Calculated properties

Q: What does hybrid DFT (HSE06) give for a complex of W replacing Hf and a Hf vacancy (W(Hf)–V(Hf)) in baddeleyite-type hafnium(IV) oxide (charge -3, spin 1/2, about C1 symmetry, nucleus: Hf with 7 O at 1.92 to 2.32 Å, 3.98 Å from the atom with the most spin) (remark: hardly checked against measurements for such a metal; the isotropic part lacks core polarization)?
A: The ¹⁷⁷Hf principal hyperfine coupling constant (smallest in magnitude) is 4.28 MHz, the principal component of A(¹⁷⁷Hf) with the second-largest magnitude is 4.29 MHz and the ¹⁷⁷Hf HFC principal value Aii (greatest in magnitude) is 5.33 MHz.